First-principles data

We ran G₀W₀@r2SCAN, with spin-orbit coupling where it matters, averaged at 300 K, over all directions on ScIn(BO$_3$)$_2$ in R$\bar{3}$ and found that its mean hole mass by G0W0 is 1.66 mₑ. When the zinc tin oxide Zn$_2$Sn$_3$O$_8$ in P4$_3$32 is calculated with G₀W₀@r2SCAN, with spin-orbit coupling where it matters, averaged at 300 K, over all directions, the mean hole mass by G0W0 is 4.23 mₑ. We ran G₀W₀@r2SCAN, with spin-orbit coupling where it matters, averaged at 300 K, over all directions on the strontium calcium silicide SrCaSi in Pnma and found that its mean hole mass by G0W0 is 0.562 mₑ. We ran G₀W₀@r2SCAN, with spin-orbit coupling where it matters, averaged at 300 K, over all directions on the bismuth rhodium telluride BiRhTe in P2$_1$3 and found that its mean hole mass by G0W0 is 0.414 mₑ. When chalcopyrite AgInS2 in I-42d is calculated with G₀W₀@r2SCAN, with spin-orbit coupling where it matters, averaged at 300 K, over all directions, the mean hole mass by G0W0 is 0.72 mₑ. We ran G₀W₀@r2SCAN, with spin-orbit coupling where it matters, averaged at 300 K, over all directions on Mg$_2$SnSiN$_4$ in I$\bar{4}$2m and found that its mean hole mass by G0W0 is 1.558 mₑ. We ran G₀W₀@r2SCAN, with spin-orbit coupling where it matters, averaged at 300 K, over all directions on tetragonal hafnium oxide and found that its mean hole mass by G0W0 is 1.80 mₑ. When Be$_2$TeSe in I$\bar{4}$2d is calculated with G₀W₀@r2SCAN, with spin-orbit coupling where it matters, averaged at 300 K, over all directions, the mean hole mass by G0W0 is 0.545 mₑ.